First-principles data

Formula, System, Functional, Remark, Result
fluorinated m-HfO₂(1̄11) with 18.3 F/nm², "ligand transfer F* + SiCl4 → Cl* + SiFCl3, which hands Cl to a top Hf atom (originally bonded to 5 F and 3 O; already with 1 Cl in place of as many F), 1.31 nm² slab cell", ωB97M-V//r2SCAN+rVV10, "not checked against measurements; the starting surface has a lower form; the surface is metastable, as it has a lower form", initial-state adsorption energy E_ads (negative values indicate binding) -0.50 eV; reaction energy from the separated reactants to the separated products 1.25 eV; E(adsorbed products) − E(separated reactants) 0.19 eV; ΔE_des of the gaseous product 1.06 eV
clean Si(001)-2×1 with its top two layers of Ge, "reaction SiH2Cl2(g) → SiHCl2* + H* (dissociative adsorption) at the two atoms of one dimer (bare Ge and bare Ge), in-plane supercell area 2.36 nm²", RPBE//r2SCAN+rVV10, not checked against measurements, "binding energy before reaction (negative if bound) 0.18 eV; reaction energy ΔE, separated reactants → product -0.77 eV"
"beta-Si₃N₄ (0001) surface, 6.0 NH₂/nm² + 6.0 NH/nm²", "reaction Ru(chd)(CO)3 → Ru(chd)(CO)2* + CO (neutral ligand's displacement; chd = 1,3-cyclohexadiene), in-plane supercell area 1.50 nm²", rev-vdW-DF2//r2SCAN+rVV10, not checked against measurements, "binding energy before reaction (negative if bound) -0.51 eV; reaction energy from separated reactants to separated products 0.57 eV; E(separated products, best site found) − E(separated reactants) 0.50 eV; reaction energy excluding product desorption (separated reactants to adsorbed products) 0.52 eV; energy of desorption of the gaseous product 0.05 eV"
non-crystalline HfF₄, "ligand transfer F* + SiHCl(CH3)2 → Cl* + SiHF(CH3)2, which hands Cl to a top Hf atom (originally bonded to 6 F), 1.39 nm² slab cell", ωB97M-V//r2SCAN+rVV10, not checked against measurements; one site of one small amorphous model, initial-state adsorption energy E_ads (negative values indicate binding) -0.88 eV; reaction energy from the separated reactants to the separated products -0.21 eV; E(adsorbed products) − E(separated reactants) -1.11 eV; ΔE_des of the gaseous product 0.90 eV
clean Si(001) 2×1, "reaction PH2C(CH3)3(g) → PH2* + C(CH3)3* (dissociative adsorption; the two halves go to the two atoms of one dimer) at whichever two nearby dimer atoms give the lowest path (bare Si and bare Si), in-plane supercell area 2.36 nm²", rev-vdW-DF2//r2SCAN+rVV10, not checked against measurements, "binding energy before reaction (negative if bound) -1.63 eV; reaction energy ΔE, separated reactants → product -2.58 eV"
clean (110) surface of GaAs, "reaction SiH4(g) → SiH3* + H* (dissociative adsorption; SiH3 goes to the As atom and H to the Ga atom) at two bonded surface atoms (bare Ga and bare As), in-plane supercell area 1.35 nm²", RPBE//r2SCAN+rVV10, not checked against measurements, "binding energy before reaction (negative if bound) 0.14 eV; reaction energy ΔE, separated reactants → product 0.04 eV"
α-cristobalite SiO₂(101) at a single-silanol coverage of 4.9 groups/nm², "etch step (*O)3Si(NH2) + HF(g) → (*O)2SiF(NH2) + *OH (HF breaking the Si-O back bond), A_cell = 1.63 nm²", HSE06-D3(BJ)//r2SCAN+rVV10 with a ωB97M-V cluster correction, not checked against measurements, binding energy of the reactant to the surface (negative if bound) -0.73 eV; ΔE (separated reactants → product) 0.30 eV
clean anatase TiO₂(101), "etch step HCl(g) → Cl (on 1 Ti) + H (on 1 O) (HCl splitting its H-Cl bond, starting over Ti and O), 1.16 nm² slab cell", rev-vdW-DF2//r2SCAN+rVV10, not checked against measurements, initial-state adsorption energy E_ads (negative values indicate binding) -0.49 eV; ΔE_rxn (separated reactants → product) -0.89 eV
alpha-AlF₃ (011̄2) slab with one surplus AlF₃ formula unit on the surface, "ligand transfer F* + HCl → Cl* + HF, which hands Cl to the added Al atom (originally bonded to 5 F), 1.92 nm² slab cell", rev-vdW-DF2//r2SCAN+rVV10, not checked against measurements, initial-state adsorption energy E_ads (negative values indicate binding) -0.91 eV; reaction energy from the separated reactants to the separated products 0.31 eV; E(adsorbed products) − E(separated reactants) 0.12 eV; ΔE_des of the gaseous product 0.20 eV
"a-InGaZnO₄ surface, OH coverage 6.9 nm⁻²", "etch step *Ga + *OH + HF(g) → *Ga-F + H2O(g) (HF turning OH into H2O, with its F going to Ga), 1.16 nm² slab cell", HSE06-D3(BJ)//r2SCAN+rVV10, "not checked against measurements; one patch of a glass that a learned potential made; the surface is metastable, as it has a lower form", "initial-state adsorption energy E_ads (negative values indicate binding) -0.76 eV; reaction energy from the separated reactants to the separated products -0.34 eV; best-site net reaction energy including product desorption, relative to the separated reactants -0.36 eV; E(adsorbed products) − E(separated reactants) -0.96 eV; ΔE_des of the gaseous product 0.63 eV"
clean Si₀.₇₅Ge₀.₂₅(001)-(2×1) strained to Si (−1.0%), "reaction SiH4(g) → SiH3* + H* (dissociative adsorption; SiH3 goes to the Ge atom and H to the Si atom) at the two atoms of one dimer (bare Si and bare Ge), in-plane supercell area 2.36 nm²", RPBE//r2SCAN+rVV10, not checked against measurements; one random arrangement of the alloy, "binding energy before reaction (negative if bound) 0.17 eV; reaction energy ΔE, separated reactants → product -1.24 eV"
hydroxylated β-Ga₂O₃(010) with 5.8 terminal and 5.8 bridging OH/nm², "reaction O-H* + Si2Cl6 → O-Si(SiCl3)Cl2* + HCl (first ligand exchange; SiCl3 = trichlorosilyl), in-plane supercell area 1.37 nm²", ωB97M-V//r2SCAN+rVV10, not checked against measurements, binding energy before reaction (negative if bound) -1.03 eV; reaction energy from separated reactants to separated products -0.98 eV; reaction energy excluding product desorption (separated reactants to adsorbed products) -1.24 eV; energy of desorption of the gaseous product 0.26 eV